Computed values

Formula	System	Functional	B-N distance (bond to the leaving group) [Å]
first intermediate in the aqueous cleavage of the B-N bond of B(OH)2-NHBH2 (a cluster model of boron nitride) by acid hydrolysis with H3O⁺	3 further explicit waters, etchant at 1 mol/L, associative path; at this point: adduct	B3LYP-D4/C-PCM	1.500
second intermediate in the aqueous cleavage of the B-N bond of B(OH)2-NHBH2 (a cluster model of boron nitride) by H3PO4	3 further explicit waters, etchant at 1 mol/L, associative path; at this point: adduct	B3LYP-D4/C-PCM	1.502